Simulation summary

## Sr2BN2I (P21/m), (210) surface, ending in 2 N over SrN2
r2SCAN results
surface energy: 0.45 J/m²

## BaTeO3 (No. 11), (011) slab, outermost layer Te, subsurface O
r2SCAN results
surface energy: 0.38 J/m²

## TiVInC (P-3m1), (10-10) surface, ending in In (out of TiVIn) over TiV (out of TiVIn) and 2 C
r2SCAN results
surface energy: 1.80 J/m²

## Ce3CuGeS7 (No. 173), (10-10) slab, outermost layer S, subsurface S and Ce
r2SCAN results
surface energy: 0.63 J/m²

## SrIn3 (No. 194), (10-10) slab, outermost layer Sr, subsurface In
r2SCAN results
surface energy: 0.49 J/m²

## Mg2AsN3 (No. 36), (110) slab, outermost layer N, subsurface MgAsN
r2SCAN results
surface energy: 1.68 J/m²

## SiB6 (No. 166), (10-14) slab, outermost layer B, subsurface 2 B
r2SCAN results
surface energy: 1.57 J/m²

## Bi6Cr2O15 (No. 37), (100) slab, outermost layer a half layer of O, subsurface O and O
r2SCAN results
surface energy: 0.66 J/m²

## Ca(N3)2 (No. 70), (001) slab, outermost layer a half layer of N, subsurface Ca
r2SCAN results
surface energy: 0.34 J/m²

## CaIrO3 (Pnma), (001) surface, ending in 2 O over O
r2SCAN results
surface energy: 1.60 J/m²

## Y2V2O7 (No. 2), (01-1) slab, outermost layer O, subsurface 2 V
r²SCAN+U results
surface energy: 0.90 J/m²

## Sr3Al2O6 (No. 139), (101) slab, outermost layer AlO, subsurface O
r2SCAN results
surface energy: 1.04 J/m²

## Ba2GeP2 (P21/c), (010) surface, ending in Ba over Ba and 2 P
r²SCAN+rVV10 results
surface energy: 0.78 J/m²

## SrPtGe (P213), (100) surface, ending in Pt over Sr
r2SCAN results
surface energy: 1.09 J/m²

## Ca2Pt6B (No. 225), (110) slab, outermost layer 2 Pt, subsurface Ca2Pt2B
r2SCAN results
surface energy: 1.73 J/m²

## shimazakiite-4O (Ca2B2O5), (100) slab, outermost layer CaO (out of Ca2BO4), subsurface CaBO3 (out of Ca2BO4) and B
r2SCAN results
surface energy: 0.81 J/m²

## Cr3B2 (No. 127), (100) slab, outermost layer a half layer of Cr, subsurface B
r2SCAN results
surface energy: 3.33 J/m²

## CaRuO3 (No. 62), (100) slab, outermost layer 2 O, subsurface Ca
r2SCAN results
surface energy: 1.43 J/m²

## BiCuSF2 (No. 63), (100) slab, outermost layer BiCuSF2, subsurface BiCuSF2
r2SCAN results
surface energy: 0.39 J/m²

## CuIr2O6 (No. 136), (101) slab, outermost layer a half layer of Cu, subsurface O
r2SCAN results
surface energy: 1.58 J/m²

## SrMg2Ag (No. 63), (100) slab, outermost layer SrMg2Ag, subsurface SrMg2Ag
r2SCAN results
surface energy: 0.74 J/m²

## CuAs2O6 (C2/c), (100) surface, ending in O over O, As and O
r2SCAN results
surface energy: 0.58 J/m²

## Ti3GaN (No. 63), (010) slab, outermost layer a half layer of Ga, subsurface 2 Ti
r2SCAN results
surface energy: 2.33 J/m²

## Sr3SiO5 (No. 140), (100) slab, outermost layer Sr, subsurface 2 O
r2SCAN results
surface energy: 1.08 J/m²

## SrSn3Se4 (Cmmm), (010) surface, ending in half a plane of Sn2Se2 over SrSnSe2
r²SCAN+rVV10 results
surface energy: 0.39 J/m²

## palmierite-type Ba3Nb2O8 (R-3m), (10-11) surface, ending in half a plane of Ba over Ba and O
r2SCAN results
surface energy: 0.60 J/m²

## Mg3WO6 (No. 148), (01-12) slab, outermost layer MgO2, subsurface Mg
r2SCAN results
surface energy: 1.17 J/m²

## As2S3O12 (P21/c), (001) surface, ending in O over 2 O
r²SCAN+rVV10 results
surface energy: 0.20 J/m²

## Heusler YAu2In (Fm-3m), (100) surface, ending in half a plane of Au over YIn
r2SCAN results
surface energy: 1.21 J/m²

## KMnAs (No. 129), (001) slab, outermost layer K, subsurface As
r²SCAN+rVV10 results
remark: The ionisation energy lies outside the usual range, so it may be wrong
surface energy: 0.22 J/m²

## SrRuO3 (C2221), (110) surface, ending in Sr over O
r2SCAN results
surface energy: 0.95 J/m²

## Ba3Fe2PtO9 (No. 12), (20-1) slab, outermost layer a half layer of BaO, subsurface FeO2, BaO and PtO2
r2SCAN results
surface energy: 0.98 J/m²